DFT results

According to HSE06 on r²SCAN geometries, a Zn atom (bonded to 3 O; 3.40 Å from the defect) at interstitial H (charge -1; as a hydroxyl; nearest metals Zn at 2.4 Å, In at 2.7 Å, Ga at 3.0 Å, Zn at 3.4 Å and Zn at 4.0 Å) in amorphous InGaZnO4 of low density (4.75 g/cm³) (remark: such values missed their lab check; a learned potential made the glass; metals trap two of the electrons, and in HSE06 such forms are almost never as stable as charge +1; includes a lasting rearrangement of the glass) has a quadrupole coupling C_Q of ⁶⁷Zn of 46.9 MHz.